InGaZnO<sub>4</sub> in the amorphous state, O atom (bonded to 1 In and 2 Ga; 3.85 Å from the defect) at interstitial H (charge -1; as H on metal; nearest metals Zn at 1.6 Å, In at 2.1 Å, Zn at 2.8 Å, In at 3.0 Å and Ga at 3.3 Å) / HSE06 on r2SCAN geometries (remark: such values missed their lab check; a learned potential made the glass; usually not the lowest form at this charge) / nuclear quadrupole coupling constant C_Q of ¹⁷O: 5.22 MHz
an adlayer of atomic Si on Ru(10-15), 1.35 nm² cell / rev-vdW-DF2 (remark: the surface itself rearranges; at best metastable in rev-vdW-DF2) / work function at a coverage of 17.7 per nm²: 4.59 eV / average net Bader charge on each adsorbate at 17.7 nm^-2: 0.27 e
TaCl4 adsorbed on N-terminated ε-TaN(10-11) / detailed balance with unit sticking on rev-vdW-DF2 (remark: this method missed its lab check on binding energies) / log10(k<sub>des</sub>/s⁻¹) at 200 °C: -35.4 / log10(k<sub>des</sub>/s⁻¹) at 300 °C: -26.0 / log10(k<sub>des</sub>/s⁻¹) at 400 °C: -19.5
P substituting for W at the coincidence interface of tetragonal WSi2(110) with Si-terminated 3C-SiC(111), one impurity atom per 0.71 nm², near-coincidence match of 4:9 surface cells, in-plane rotation 0.2°, misfit accommodated by straining SiC -1.7% and -2.5% / PBEsol (remark: the same calculation in r2SCAN missed its lab check; an idealized interface, with no sites tried inside the SiC; includes a transfer of charge that parted faces wouldn't have) / Rice-Wang embrittlement energy per solute atom, signed negative for embrittlers and positive for cohesion enhancers, solute ending up on the SiC fracture surface: -3.48 eV
CCHCHCHCC* → CHCHCHC* + C2* on Si-terminated tetragonal WSi<sub>2</sub>(112) / harmonic transition-state theory on RPBE//rev-vdW-DF2 / log10 of the rate constant of the forward reaction in s⁻¹ at 200 °C: -4.5 / log10 of the rate constant of the forward reaction in s⁻¹ at 300 °C: -1.4 / log10 of the rate constant of the forward reaction in s⁻¹ at 400 °C: 0.8 / lg(k<sub>rev</sub>/s⁻¹) at 300 °C, site-normalised, unit coverages: 5.2
5-coordinated surface site of ScF<sub>3</sub> (100), ligand transfer F* + HCl → Cl* + HF, which hands Cl to a top Sc atom (originally bonded to 5 F), 1.62 nm² slab cell / r2SCAN+rVV10 / ZPE(separated products) − ZPE(separated reactants): 0.05 eV
the gas-phase dissociative ionization e⁻ + Ti(NEt2)2 → Ti(NEt2) + NEt2⁺ (rearranged) + 2 e⁻ / ωB97M-V//ωB97X-D3(BJ) (remark: not checked against measurements; a ground state's spin is unsure) / thermodynamic threshold energy at 0 K: 8.56 eV
monoclinic hafnium oxide, V<sub>O</sub>–Zr<sub>Hf</sub> complex, O site with Hf coordination number 4 and average bond distance 2.20 Å, supercell moment 1 μB for charge +1, 0 μB for charge 0, metastable atomic arrangement for charge +1 / HSE06 (remark: such barriers missed their lab check, and real ones can be far lower) / classical barrier for electron capture at charge state +1 (configuration-coordinate diagram): 0.33 eV / Marcus barrier for electron capture in charge state +1: 0.31 eV
lone copper (Cu) atom on free-standing pristine monolayer h-BN, lattice stretched 4% in both in-plane directions, at the highest point of the minimum-energy path through the sheet / r2SCAN+rVV10 / d<sub>⊥</sub> from the sheet mid-plane: 0.95 Å / Bader charge of Cu: 0.60 e / Hirshfeld moment on Cu: 0.08 Bohr magnetons / M<sub>tot</sub>: 1 Bohr magnetons / shortest Cu–N distance d<sub>min</sub>: 1.88 Å / shortest Cu–B distance d<sub>min</sub>: 1.93 Å
α-cristobalite SiO2(101) with 4.9 single silanols per nm², N atom (in C6H17HfN2Se; bonded to 2 C and Hf; one of 2 alike) of the adsorbed product of the step O-Hf(NEtMe)3* + H2Se → O-Hf(NEtMe)2(SeH)* + HNEtMe (earlier: Hf(NEtMe)4 binds at O-H and loses NEtMe as HNEtMe), coverage 0.61 per nm² / HSE06 ΔSCF on r2SCAN+rVV10 geometries (remark: not checked against measurements; the product may have lower forms) / nitrogen 1s core-level shift (CLS) from the N site with 2 C and one Hf as nearest neighbours in an isolated Hf(NEtMe)4 molecule: -0.03 eV
gas-phase reaction CHBr3 → CHBr2 + Br / ωB97M-V//PBE0-D3(BJ) / bond dissociation enthalpy at 298 K: 242.7 kJ/mol / reaction Gibbs free energy at 298 K and 1 bar: 198 kJ/mol / reaction Gibbs free energy at 500 K and 1 bar: 168 kJ/mol / reaction Gibbs free energy at 700 K and 1 bar: 137 kJ/mol
wurtzite gallium nitride in P6<sub>3</sub>mc, Na<sub>Ga</sub>, charge state -2, free-carrier scattering neglected, defect concentration 1 × 10²⁰ cm⁻³ / HSE06 (partly with r2SCAN force constants) + T-matrix and Boltzmann transport (remark: the same calculation in r2SCAN missed its lab check on dopants that give free carriers; the defect's scattering is probably a little low) / mean phonon relaxation rate due to defect scattering at 1 THz: 0.13 ns⁻¹ / mean phonon relaxation rate due to defect scattering at 1.5 THz: 0.62 ns⁻¹ / mean phonon relaxation rate due to defect scattering at 2 THz: 1.9 ns⁻¹ / mean phonon relaxation rate due to defect scattering at 3 THz: 10 ns⁻¹ / mean phonon relaxation rate due to defect scattering at 4 THz: 36 ns⁻¹ / mean phonon relaxation rate due to defect scattering at 6 THz: 33 ns⁻¹
Al(CH<sub>3</sub>)<sub>3</sub> + SiH<sub>2</sub>Cl<sub>2</sub> → Al(SiHCl<sub>2</sub>)(CH<sub>3</sub>)<sub>2</sub> + CH<sub>4</sub> (silylation, gas phase) / PBE0-D3(BJ)//ωB97X-D3(BJ) (remark: not checked against measurements) / activation enthalpy at 298 K relative to the separated reactants on the singlet surface: 96.3 kJ/mol
a shorted capacitor of polar (Pca21) HfO2 (111) between N-ended VN(111) electrodes, 6 cation planes thick, rock-salt VN strained to fit the film, abrupt single-domain model, polarization counted from cubic fluorite / r2SCAN+rVV10 (remark: not checked against measurements) / algebraically smaller principal strain of the electrode made commensurate with the film (compression negative): -7.3 % / upper principal value of the electrode's lattice-mismatch strain when fitted to the film (positive if stretched): -4.9 %
fcc Rh(111) / 4 atomic planes of Mo2N (fcc metal with ordered N in half of its octahedral holes)(001) / fcc Rh(111) junction, stacking sequence from the bottom, 15:5:15 surface-cell match, coherency strain at most 2.5%, relative azimuthal rotation of close-packed rows between neighbours 4° then 4°, twin relationship between the leads / r2SCAN + Landauer transport (remark: this method missed its lab check on sharp joins of pure metals; an idealized interface; it has moments that may be an artifact) / Sharvin-corrected specific resistance: 2.36 fΩ m² / mean electron reflection probability: 84.1 % / area-normalized Landauer conductance: 0.3565 ×10¹⁵ S/m²
pair of neutral Se and Re atoms in vacuum, lowest-energy electronic solution found, head-on encounter, energy as E<sub>CM</sub> / scalar-relativistic Hartree-Fock (remark: not checked against measurements; lacks spin-orbit coupling, which matters here) / turning-point distance for a collision energy of 1 eV: 1.947 Å / turning-point distance for a collision energy of 3 eV: 1.848 Å / turning-point distance for a collision energy of 10 eV: 1.666 Å / turning-point distance for a collision energy of 30 eV: 1.442 Å / turning-point distance for a collision energy of 100 eV: 1.166 Å / turning-point distance for a collision energy of 300 eV: 0.916 Å